{"compound": "3C-carborundum", "space_group": "F-43m", "system": "substitutional copper on the silicon site, 3C polytype, q = -2, S = 1/2, ~C1", "method": "hybrid DFT (HSE06)", "summed spin population Σρ(C) [electrons]": 0.48, "summed spin population Σρ(Cu) [electrons]": 0.48, "summed spin population Σρ(Si) [electrons]": 0.05}